Calculated properties

Formula	Case	Functional	Shortest Sb–P distance around Sb (×4) [Å]	Stretching force constant between antimony and each of its 4 nearest phosphorus atoms [eV/Å²]
InP	antimony-on-indium substitution, charge +2	PBEsol	2.54	5.6